First-principles data

rubidium aluminate (space group Pna2₁), (010) surface, 11.9 Å thick layer by PBEsol (remark: doubtful: it includes the strain energy of another functional's geometry) => surface energy 1.25 J/m²
Co2NiSi6 (space group Immm), (100) surface, 7.5 Å film by SevenNet-l3i5 (machine-learned potential) => surface energy 1.47 J/m²
HfTi₂N₃ (space group P-3m1), (10-10) surface, 10.6 Å thick layer by LDA (remark: doubtful: it includes the strain energy of another functional's geometry) => surface energy 3.29 J/m²
hexagonal chromium disilicide, (0001) surface, 10.5 Å thick layer by PBEsol => surface energy 2.17 J/m²